Computed values

Sr$_2$N$_2$S (C2/c) was studied in r2SCAN, where its elastic tensor component C$_{44}$ equals 29.2 GPa, its elastic tensor component C$_{55}$ equals 35.8 GPa, its elastic tensor component C$_{66}$ equals 52.1 GPa, its elastic tensor component C$_{15}$ equals 3.1 GPa, its elastic tensor component C$_{25}$ equals -8.9 GPa and its elastic tensor component C$_{35}$ equals 11.0 GPa.
Within r2SCAN+rVV10, Tl$_2$CdCl$_4$ (Pbam) is found to have an elastic tensor component C$_{11}$ of 40.7 GPa, an elastic tensor component C$_{12}$ of 19.0 GPa, an elastic tensor component C$_{13}$ of 18.1 GPa, an elastic tensor component C$_{22}$ of 30.3 GPa, an elastic tensor component C$_{23}$ of 13.9 GPa and an elastic tensor component C$_{33}$ of 34.0 GPa.
Within r2SCAN+U, GeVO$_4$ (I4$_1$md) is found to have an elastic tensor component C$_{11}$ of 519 GPa, an elastic tensor component C$_{12}$ of 32.3 GPa, an elastic tensor component C$_{13}$ of 187 GPa, an elastic tensor component C$_{33}$ of 503 GPa, an elastic tensor component C$_{44}$ of 156 GPa and an elastic tensor component C$_{66}$ of 73.1 GPa.
Within r2SCAN+U, Co$_2$F$_5$ (Cc) is found to have an elastic tensor component C$_{44}$ of 35.5 GPa, an elastic tensor component C$_{55}$ of 33.3 GPa, an elastic tensor component C$_{66}$ of 27.8 GPa, an elastic tensor component C$_{15}$ of 3.6 GPa, an elastic tensor component C$_{25}$ of 0.6 GPa and an elastic tensor component C$_{35}$ of 3.7 GPa.
CrMn$_2$Ru$_5$ (Cm) was studied in r2SCAN, where its elastic tensor component C$_{44}$ equals 128 GPa, its elastic tensor component C$_{55}$ equals 89.5 GPa, its elastic tensor component C$_{66}$ equals 98.8 GPa, its elastic tensor component C$_{15}$ equals 0.1 GPa, its elastic tensor component C$_{25}$ equals 2.7 GPa and its elastic tensor component C$_{35}$ equals -4.1 GPa.
Within r2SCAN, BaZn$_2$Hf$_2$O$_7$ (I4/mmm) is found to have an elastic tensor component C$_{11}$ of 276 GPa, an elastic tensor component C$_{12}$ of 193 GPa, an elastic tensor component C$_{13}$ of 101 GPa, an elastic tensor component C$_{33}$ of 213 GPa, an elastic tensor component C$_{44}$ of 79.4 GPa and an elastic tensor component C$_{66}$ of 91.6 GPa.
Within r2SCAN, V$_2$W$_2$Mo$_5$ (P$\bar{1}$) is found to have an elastic tensor component C$_{45}$ of -14.2 GPa, an elastic tensor component C$_{46}$ of -21.7 GPa and an elastic tensor component C$_{56}$ of -0.2 GPa.
Within r2SCAN, MgRuGe$_2$ (Cmcm) is found to have an elastic tensor component C$_{44}$ of 75.5 GPa, an elastic tensor component C$_{55}$ of 110 GPa and an elastic tensor component C$_{66}$ of 62.0 GPa.